| Crystal | Case | Theory | Remark | Lowest of the three local vibrational mode (LVM) frequencies of Br in the frozen host [cm-1] | Middle of the three Br normal-mode frequencies in a rigid host [cm-1] | Wavenumber of the highest of three localised bromine modes in a rigid host [cm-1] |
|---|---|---|---|---|---|---|
| an extra Br atom in amorphous WN | in one cell, at the most stable site, with nearby atoms W 2.55, W 2.58, W 2.58, N 2.63, N 2.71, N 2.81, N 2.81, W 3.02, W 3.21, W 3.22 Å away | r²SCAN | a most stable site has a host atom moved to another place, and a lower one may have been missed; a learned potential made the glass | 177 | 204 | 216 |